- RuNiSi2 (P21), (100) surface, 9.1 Å film: DFT (PBEsol) work function 4.56 eV
- yttrium(III) nitride, slab model of the (001) surface, approximately 7 Å thick, with In on the outermost Y sites: HSE03 (remark: doubtful: this k-mesh is coarse for a metal) work function 5.12 eV